Calculated properties

* cesium sodium cadmium telluride (CsNaCdTe2) (I-4m2): DFT (r2SCAN) volume 36.8 A^3/atom